[CCSD(T)//PBE0-D3(BJ)] gas-phase reaction CH3N(CH3)CH2C(CH3)O → CH3N(CH2)CH3 + CH3CO (remark: not checked against measurements): reaction enthalpy at 298 K = 310.5 kJ/mol
[r2SCAN-D4//ωB97X-D3(BJ)] gas-phase reaction Al(CH3CH(CH3)O)(CH3)2 + Si(OH)(OSiH3)3 → Al(CH3)2(OH) + Si(OSiH3)3(OCH(CH3)2), second reactant: a molecular model of a lone silanol; surface modeled: silica (remark: not checked against measurements): reaction enthalpy at 298 K = -7.3 kJ/mol
[PW6B95-D3(BJ)//ωB97X-D3(BJ)] gas-phase oxidative addition CoCp(CO) + H2 → CoH2Cp(CO) (remark: the same calculation in ωB97M-V missed its lab check on transition metals' reaction enthalpies): reaction enthalpy at 298 K = -4.8 kJ/mol
[ωB97M-V//ωB97X-D3(BJ)] gas-phase ligand exchange between B(CH3)3 and AlCl3 to form BCl(CH3)2 and Al(CH3)Cl2 (remark: not checked against measurements): reaction enthalpy at 298 K = 40.1 kJ/mol, Gibbs energy of reaction at 100 °C and 1 bar = 30.6 kJ/mol, Gibbs energy of reaction at 200 °C and 1 bar = 28.0 kJ/mol, Gibbs energy of reaction at 300 °C and 1 bar = 25.3 kJ/mol, Gibbs energy of reaction at 400 °C and 1 bar = 22.5 kJ/mol
[ωB97M(2)//PBE0-D3(BJ)] gas-phase reaction WF4 + SiH4 → WHF3 + SiH3F (remark: not checked against measurements): reaction enthalpy at 298 K = 12.6 kJ/mol
[ωB97M-V//ωB97X-D3(BJ)] the gas-phase protolysis IrF6 + HCl → IrClF5 + HF (remark: this method missed its lab check on transition metals' reaction enthalpies; strong spin-orbit coupling is left out): reaction enthalpy at 298 K = -28.1 kJ/mol, Gibbs energy of reaction at 100 °C and 1 bar = -33.2 kJ/mol, Gibbs energy of reaction at 200 °C and 1 bar = -34.6 kJ/mol, Gibbs energy of reaction at 300 °C and 1 bar = -36.1 kJ/mol, Gibbs energy of reaction at 400 °C and 1 bar = -37.6 kJ/mol
[ωB97M(2)//PBE0-D3(BJ)] the gas-phase reaction InH2(NiPr2) → InH2(NHiPr) + propene (remark: not checked against measurements): reaction enthalpy at 298 K = 67.7 kJ/mol
[RPBE//PBE0-D3(BJ)] gas-phase reaction CO2 → CO + O (remark: not checked against measurements): reaction enthalpy at 298 K = 561.0 kJ/mol
[ωB97M-V//PBE0-D3(BJ)] gas-phase reaction cyclo[C(CH3)(SiH3)CHCHCHCH] → MeCp + SiH3: reaction enthalpy at 298 K = 279.1 kJ/mol
[r2SCAN-D4//PBE0-D3(BJ)] gas-phase reaction LaI3 + NH3 → LaI2(NH2) + HI (remark: not checked against measurements): reaction enthalpy at 298 K = 107.2 kJ/mol
[ωB97M-V//ωB97X-D3(BJ)] gas-phase abstraction Co(tmeda)Cl2 + H → Co(CH3N(CH3)CH2CHN(CH3)CH3)Cl2 + H2, tmeda: tetramethylethylenediamine (remark: this method missed its lab check on transition metals' reaction enthalpies; spin-contaminated): reaction enthalpy at 298 K = -35.0 kJ/mol, Gibbs energy of reaction at 100 °C and 1 bar = -47.6 kJ/mol, Gibbs energy of reaction at 200 °C and 1 bar = -50.8 kJ/mol, Gibbs energy of reaction at 300 °C and 1 bar = -54.0 kJ/mol, Gibbs energy of reaction at 400 °C and 1 bar = -57.2 kJ/mol
[r2SCAN-D4//ωB97X-D3(BJ)] abstraction reaction SiH2I2 + SiH3 → SiH2I + SiH3I in the gas phase: reaction enthalpy at 298 K = -8.5 kJ/mol
[ωB97M-V//ωB97X-D3(BJ)] gas-phase abstraction Ru(cymene)(tmm) + H → Ru(cyclo[C(CH(CH3)2)CHCHC(CH2)CHCH])(tmm) + H2, cymene: p-cymene, tmm: trimethylenemethane (remark: this method missed its lab check on transition metals' reaction enthalpies): reaction enthalpy at 298 K = -46.4 kJ/mol, Gibbs energy of reaction at 100 °C and 1 bar = -51.0 kJ/mol, Gibbs energy of reaction at 200 °C and 1 bar = -52.7 kJ/mol, Gibbs energy of reaction at 300 °C and 1 bar = -54.5 kJ/mol, Gibbs energy of reaction at 400 °C and 1 bar = -56.3 kJ/mol
[ωB97M(2)//PBE0-D3(BJ)] gas-phase reaction SiI(CH3)3 → Si(CH2)(CH3)2 + HI (remark: not checked against measurements): reaction enthalpy at 298 K = 312.9 kJ/mol
[PBE0-D3(BJ)] the gas-phase reaction SiCl2 → SiCl + Cl: reaction enthalpy at 298 K = 430.3 kJ/mol, reaction entropy at 298 K and 1 bar = 121 J/(mol K)
[ωB97M-V//PBE0-D3(BJ)] the gas-phase reaction CH2CCHC(CH2)OH → CH2CCCCH2 + H2O (remark: not checked against measurements): reaction enthalpy at 298 K = 146.8 kJ/mol
[CCSD(T)//PBE0-D3(BJ)] gas-phase reaction SEt2 → SHEt + C2H4 (remark: not checked against measurements): reaction enthalpy at 298 K = 88.1 kJ/mol
[PBE0-D3(BJ)//ωB97X-D3(BJ)] gas-phase ligand exchange between WOCl4 and AlH(CH3)2 to form WH(O)Cl3 and Al(CH3)2Cl (remark: not checked against measurements): reaction enthalpy at 298 K = -94.3 kJ/mol
[r2SCAN-D4//ωB97X-D3(BJ)] gas-phase ligand exchange between Pt(CH3)2(CO)2 and Zn(C2H5)2 to form Pt(C2H5)(CH3)(CO)2 and Zn(C2H5)(CH3) (remark: not checked against measurements): reaction enthalpy at 298 K = -11.4 kJ/mol
[PBE0-D3(BJ)] gas-phase reaction GeCl3(NiPr2) → GeCl3(NHiPr) + propene (remark: not checked against measurements): reaction enthalpy at 298 K = 72.5 kJ/mol, reaction entropy at 298 K and 1 bar = 195 J/(mol K)
[PBE0-D3(BJ)] gas-phase reaction Hf(MeCp)2Me(OMe) + H2O → Hf(MeCp)2(OH)(OMe) + CH4 (remark: not checked against measurements): reaction enthalpy at 298 K = -138.5 kJ/mol, reaction entropy at 298 K and 1 bar = -7 J/(mol K)
[PBE0-D3(BJ)] the gas-phase reaction SnH3(hmds) → SnH2 + SiMe3(NHSiMe3), hmds: bis(trimethylsilyl)amido (remark: not checked against measurements): reaction enthalpy at 298 K = 84.1 kJ/mol, reaction entropy at 298 K and 1 bar = 170 J/(mol K)
[rev-vdW-DF2//PBE0-D3(BJ)] gas-phase reaction AlH2(hfac) → Al(hfac) + H2, hfac: hexafluoroacetylacetonate (remark: not checked against measurements): reaction enthalpy at 298 K = 114.5 kJ/mol
[PBE0-D3(BJ)] the gas-phase reaction Si3H8 → Si2H6 + SiH2 (remark: not checked against measurements): reaction enthalpy at 298 K = 252.2 kJ/mol, reaction entropy at 298 K and 1 bar = 139 J/(mol K)
[PBE0-D3(BJ)//ωB97X-D3(BJ)] gas-phase reaction Hf(CH3)2Cp2 + HOSiH2OSiH2OH → Hf(OSiH2OSiH2OH)(CH3)Cp2 + CH4, second reactant: a molecular model of a pair of neighbouring silanols; surface modeled: silica (remark: not checked against measurements): reaction enthalpy at 298 K = -202.7 kJ/mol
[PBE0-D3(BJ)//ωB97X-D3(BJ)] abstraction reaction CrO2Cl2 + H → CrO2Cl + HCl in the gas phase (remark: the same calculation in ωB97M-V missed its lab check on transition metals' reaction enthalpies): reaction enthalpy at 298 K = -143.3 kJ/mol
[CCSD(T)//PBE0-D3(BJ)] gas-phase reaction Al(CH3CH(CH2)CH3)2Cp → Al(CH3CH(CH2)CH3)(CH3)Cp + CH3CHCH2 (remark: not checked against measurements): reaction enthalpy at 298 K = 79.5 kJ/mol
[CCSD(T)//ωB97X-D3(BJ)] oxo-transfer reaction MoO2I2 + CO → MoOI2 + CO2 in the gas phase (remark: the same calculation in ωB97M-V missed its lab check on transition metals' reaction enthalpies): reaction enthalpy at 298 K = 67.5 kJ/mol
[r2SCAN-D4//PBE0-D3(BJ)] gas-phase reaction SiPh(OMe)3 + HF → SiF(OMe)3 + C6H6 (remark: not checked against measurements): reaction enthalpy at 298 K = -147.8 kJ/mol
[ωB97M-V//PBE0-D3(BJ)] gas-phase reaction AlH(CH3)2 → AlH(CH3) + CH3 (remark: not checked against measurements): reaction enthalpy at 298 K = 355.8 kJ/mol
[CCSD(T)//ωB97X-D3(BJ)] the gas-phase ligand exchange RhCl(PF3)2 + BH3 → RhH(PF3)2 + BH2Cl (remark: not checked against measurements): reaction enthalpy at 298 K = 2.7 kJ/mol
[ωB97M-V//ωB97X-D3(BJ)] reaction of Zn(C2H5)2 with SiH4 to form Zn(C2H5)(SiH3) and C2H6 in the gas phase (remark: not checked against measurements): reaction enthalpy at 298 K = -47.9 kJ/mol, Gibbs energy of reaction at 100 °C and 1 bar = -52.5 kJ/mol, Gibbs energy of reaction at 200 °C and 1 bar = -53.7 kJ/mol, Gibbs energy of reaction at 300 °C and 1 bar = -54.9 kJ/mol, Gibbs energy of reaction at 400 °C and 1 bar = -56.0 kJ/mol